Computed values

formula & space group & method & result \\
\hline
orthorhombic B4 Mn1 Ti3 & Pmmm, #47 & r2SCAN & plasma frequency 3.25 eV; root-mean-square Fermi velocity 3.93 ×10⁵ m/s; interconnect figure of merit ρλ 20.3 ×10⁻¹⁶ Ω m²; plasma frequency along the direction where it is lowest 2.41 eV; largest intraband plasma frequency 3.98 eV; ρλ product along the best axis 14.2 ×10⁻¹⁶ Ω m² \\
orthorhombic Fe2 Pd2 Pt1 & Immm, #71 & r2SCAN & plasma frequency 6.04 eV; root-mean-square Fermi velocity 5.64 ×10⁵ m/s; interconnect figure of merit ρλ 9.26 ×10⁻¹⁶ Ω m²; plasma frequency along the direction where it is lowest 5.23 eV; largest intraband plasma frequency 6.91 eV; ρλ product along the best axis 6.62 ×10⁻¹⁶ Ω m² \\
tetragonal Ir2 Ni1 Zn4 & I4/mmm, #139 & r2SCAN & plasma frequency 4.32 eV; root-mean-square Fermi velocity 7.65 ×10⁵ m/s; interconnect figure of merit ρλ 20.6 ×10⁻¹⁶ Ω m²; plasma frequency along the direction where it is lowest 3.47 eV; largest intraband plasma frequency 4.70 eV; ρλ product along the best axis 17.7 ×10⁻¹⁶ Ω m² \\
monoclinic Ac2 Bi4 La1 Th1 & P2/m, #10 & r2SCAN+rVV10 & plasma frequency 2.98 eV; root-mean-square Fermi velocity 6.37 ×10⁵ m/s; interconnect figure of merit ρλ 35.4 ×10⁻¹⁶ Ω m²; plasma frequency along the direction where it is lowest 2.93 eV; largest intraband plasma frequency 3.01 eV; ρλ product along the best axis 34.5 ×10⁻¹⁶ Ω m² \\
orthorhombic Ag2 Au1 Ba5 O1 & Cmc2₁, #36 & r2SCAN & plasma frequency 1.68 eV; root-mean-square Fermi velocity 2.53 ×10⁵ m/s; interconnect figure of merit ρλ 47.3 ×10⁻¹⁶ Ω m²; plasma frequency along the direction where it is lowest 1.32 eV; largest intraband plasma frequency 1.92 eV; ρλ product along the best axis 39.8 ×10⁻¹⁶ Ω m² \\
rhombohedral P1 Sc1 Te1 Y1 & R3m, #160 & r2SCAN & plasma frequency 2.99 eV; root-mean-square Fermi velocity 3.97 ×10⁵ m/s; interconnect figure of merit ρλ 22.6 ×10⁻¹⁶ Ω m²; plasma frequency along the direction where it is lowest 1.41 eV; largest intraband plasma frequency 3.52 eV; ρλ product along the best axis 16.8 ×10⁻¹⁶ Ω m² \\
hexagonal Al3 Ti5 Zn1 & P6₃/mcm, #193 & r2SCAN & plasma frequency 2.06 eV; root-mean-square Fermi velocity 2.13 ×10⁵ m/s; interconnect figure of merit ρλ 26.8 ×10⁻¹⁶ Ω m²; plasma frequency along the direction where it is lowest 1.54 eV; largest intraband plasma frequency 2.83 eV; ρλ product along the best axis 15.4 ×10⁻¹⁶ Ω m² \\
orthorhombic Ba1 Rh1 Zn3 & Imma, #74 & r2SCAN & plasma frequency 3.32 eV; root-mean-square Fermi velocity 4.89 ×10⁵ m/s; interconnect figure of merit ρλ 23.3 ×10⁻¹⁶ Ω m²; plasma frequency along the direction where it is lowest 2.86 eV; largest intraband plasma frequency 3.89 eV; ρλ product along the best axis 17.4 ×10⁻¹⁶ Ω m² \\
tetragonal Ca1 Ru1 Sn4 & I4/mcm, #140 & r2SCAN & plasma frequency 1.98 eV; root-mean-square Fermi velocity 3.34 ×10⁵ m/s; interconnect figure of merit ρλ 50.4 ×10⁻¹⁶ Ω m²; plasma frequency along the direction where it is lowest 1.62 eV; largest intraband plasma frequency 2.53 eV; ρλ product along the best axis 35.3 ×10⁻¹⁶ Ω m² \\
tetragonal La2 Pd3 Pt1 Si4 & P-4m2, #115 & r2SCAN & plasma frequency 4.38 eV; root-mean-square Fermi velocity 5.03 ×10⁵ m/s; interconnect figure of merit ρλ 13.7 ×10⁻¹⁶ Ω m²; plasma frequency along the direction where it is lowest 2.64 eV; largest intraband plasma frequency 5.03 eV; ρλ product along the best axis 10.6 ×10⁻¹⁶ Ω m² \\
orthorhombic Fr1 Mn1 Se3 Yb1 & Cmcm, #63 & r2SCAN+rVV10 & plasma frequency 1.12 eV; root-mean-square Fermi velocity 1.54 ×10⁵ m/s; interconnect figure of merit ρλ 78.8 ×10⁻¹⁶ Ω m²; plasma frequency along the direction where it is lowest 0.18 eV; largest intraband plasma frequency 1.41 eV; ρλ product along the best axis 46.3 ×10⁻¹⁶ Ω m² \\
monoclinic Ag2 In8 Sn3 & C2/m, #12 & r2SCAN & plasma frequency 4.54 eV; root-mean-square Fermi velocity 7.59 ×10⁵ m/s; interconnect figure of merit ρλ 19.4 ×10⁻¹⁶ Ω m²; plasma frequency along the direction where it is lowest 4.18 eV; largest intraband plasma frequency 5.02 eV; ρλ product along the best axis 17.3 ×10⁻¹⁶ Ω m² \\
BaSc2As2O & P4/mmm & r2SCAN & plasma frequency 2.13 eV; root-mean-square Fermi velocity 5.19 ×10⁵ m/s; interconnect figure of merit ρλ 58.0 ×10⁻¹⁶ Ω m²; plasma frequency along the direction where it is lowest 1.69 eV; largest intraband plasma frequency 2.81 eV; ρλ product along the best axis 39.0 ×10⁻¹⁶ Ω m² \\
Sc2HfN2 & R-3m & r2SCAN & plasma frequency 2.29 eV; root-mean-square Fermi velocity 2.65 ×10⁵ m/s; interconnect figure of merit ρλ 28.4 ×10⁻¹⁶ Ω m²; plasma frequency along the direction where it is lowest 1.58 eV; largest intraband plasma frequency 2.57 eV; ρλ product along the best axis 24.8 ×10⁻¹⁶ Ω m² \\
half-Heusler ErAuPb & - & r2SCAN & plasma frequency 0.39 eV; root-mean-square Fermi velocity 2.30 ×10⁵ m/s; interconnect figure of merit ρλ 812 ×10⁻¹⁶ Ω m² \\
orthorhombic Pd1 Pt5 & Cmmm, #65 & r2SCAN & plasma frequency 8.24 eV; root-mean-square Fermi velocity 5.98 ×10⁵ m/s; interconnect figure of merit ρλ 4.76 ×10⁻¹⁶ Ω m²; plasma frequency along the direction where it is lowest 7.44 eV; largest intraband plasma frequency 8.90 eV; ρλ product along the best axis 3.94 ×10⁻¹⁶ Ω m² \\
orthorhombic Ni4 Y1 Zn1 & Cmmm, #65 & r2SCAN & plasma frequency 4.50 eV; root-mean-square Fermi velocity 3.99 ×10⁵ m/s; interconnect figure of merit ρλ 10.4 ×10⁻¹⁶ Ω m²; plasma frequency along the direction where it is lowest 4.41 eV; largest intraband plasma frequency 4.66 eV; ρλ product along the best axis 9.26 ×10⁻¹⁶ Ω m² \\
Sr3CaMg8 & R3m & r2SCAN & plasma frequency 4.20 eV; root-mean-square Fermi velocity 5.07 ×10⁵ m/s; interconnect figure of merit ρλ 16.0 ×10⁻¹⁶ Ω m²; plasma frequency along the direction where it is lowest 4.18 eV; largest intraband plasma frequency 4.23 eV; ρλ product along the best axis 15.9 ×10⁻¹⁶ Ω m² \\
orthorhombic Cr1 Li1 Se4 U1 & Imma, #74 & r2SCAN & plasma frequency 0.18 eV; root-mean-square Fermi velocity 1.25 ×10⁵ m/s; plasma frequency along the direction where it is lowest 0.14 eV; largest intraband plasma frequency 0.22 eV; spin polarization of the current 100 % \\
orthorhombic As2 Mn1 Na3 & Ibam, #72 & r2SCAN & plasma frequency 1.37 eV; root-mean-square Fermi velocity 2.77 ×10⁵ m/s; interconnect figure of merit ρλ 80.7 ×10⁻¹⁶ Ω m²; plasma frequency along the direction where it is lowest 1.09 eV; largest intraband plasma frequency 1.81 eV; ρλ product along the best axis 46.5 ×10⁻¹⁶ Ω m² \\
tetragonal As3 La2 Pd1 Rh4 & P-4m2, #115 & r2SCAN & plasma frequency 2.80 eV; root-mean-square Fermi velocity 3.53 ×10⁵ m/s; interconnect figure of merit ρλ 23.7 ×10⁻¹⁶ Ω m²; plasma frequency along the direction where it is lowest 2.13 eV; largest intraband plasma frequency 3.09 eV; ρλ product along the best axis 20.1 ×10⁻¹⁶ Ω m² \\
skutterudite PrRu₄Sb₁₂ & - & r2SCAN & plasma frequency 1.83 eV; root-mean-square Fermi velocity 2.37 ×10⁵ m/s; interconnect figure of merit ρλ 39.0 ×10⁻¹⁶ Ω m² \\
orthorhombic Cd3 Y1 & Cmcm, #63 & r2SCAN & plasma frequency 4.64 eV; root-mean-square Fermi velocity 6.51 ×10⁵ m/s; interconnect figure of merit ρλ 15.8 ×10⁻¹⁶ Ω m²; plasma frequency along the direction where it is lowest 3.99 eV; largest intraband plasma frequency 5.30 eV; ρλ product along the best axis 11.9 ×10⁻¹⁶ Ω m² \\
CaAu2Sn3 & C2/m & r2SCAN & plasma frequency 4.40 eV; root-mean-square Fermi velocity 6.97 ×10⁵ m/s; interconnect figure of merit ρλ 18.8 ×10⁻¹⁶ Ω m²; plasma frequency along the direction where it is lowest 3.56 eV; largest intraband plasma frequency 5.23 eV; ρλ product along the best axis 13.7 ×10⁻¹⁶ Ω m² \\